Computed values

Task: estimate the DFT-PBE result for ordered Hf0.6Zr0.4N (No. 12).
Answer: average DOS within approximately ±0.4 eV of the Fermi level 0.324 states/eV per atom

Q: What does DFT-PBEsol give for C substituting for N (next to 2 Ta and 4 W) in TaW2MoN4 (Amm2) (8.33% C)?
A: The average DOS within approximately ±0.4 eV of the Fermi level is 0.408 states/eV per atom.

Q: What does DFT-PBE give for a neutral B interstitial in FeB-type TiSi (Pnma) (32-atom cell)?
A: The average DOS within approximately ±0.4 eV of the Fermi level is 0.440 states/eV per atom.

Task: estimate the DFT-PBE result for TiNbC2 (No. 123).
Answer: average DOS within approximately ±0.4 eV of the Fermi level 0.311 states/eV per atom

Q: What does PBE+D3(BJ) give for a Ga dopant on an In site in InCuSe2 (No. 160) (substituted fraction x = 1/7)?
A: The average DOS within approximately ±0.4 eV of the Fermi level is 0.149 states/eV per atom.

Task: estimate the DFT (r2SCAN) result for an Al dopant on a Sn site in kesterite-type SnNiCu2Se4 (substituted fraction x = 1/4).
Answer: average DOS within approximately ±0.4 eV of the Fermi level 0.649 states/eV per atom

Task: estimate the DFT-PBE result for a neutral O vacancy in IrO2 (P42/mnm) (24-atom cell).
Answer: average DOS within approximately ±0.4 eV of the Fermi level 0.503 states/eV per atom

Task: estimate the DFT-PBEsol result for GePb3C3Sn (Pmm2).
Answer: average DOS within approximately ±0.4 eV of the Fermi level 0.190 states/eV per atom

Q: What does DFT (r2SCAN) give for ThTiB4 (Cmmm)?
A: The average DOS within approximately ±0.4 eV of the Fermi level is 0.298 states/eV per atom.

Task: estimate the DFT-PBEsol result for Sn3Si4 (No. 8).
Answer: average DOS within approximately ±0.4 eV of the Fermi level 0.181 states/eV per atom

Q: What does DFT-PBEsol give for NiSi (Pmmn)?
A: The average DOS within approximately ±0.4 eV of the Fermi level is 0.274 states/eV per atom.

Q: What does DFT-PBE give for a neutral O interstitial defect in MoHfSe3Te (No. 156) (24-site supercell)?
A: The average DOS within approximately ±0.4 eV of the Fermi level is 0.243 states/eV per atom.